## ordered Ge₀.₂₅Si₀.₇₅O₂ in C2/m, (010) biaxial strain, ε = +1.5%
rigid-ion Morse (force field) results
average volume per atom: 8.8 Å^3/atom

## InSe, 2D sheet
PET-OMat-S (machine-learned potential) results
mean 2D Young's modulus: 21.60 N/m